Simulation summary

Task: estimate the hybrid DFT (HSE06) result for strontium calcium mercury fluoride (SrCaHgF6) in #44 (remark: doubtful: it includes the strain energy of another functional's geometry).
Answer: enthalpy of mixing ΔH_mix from the Immm end members Ca2HgF6 and Sr2HgF6 5.318 meV per atom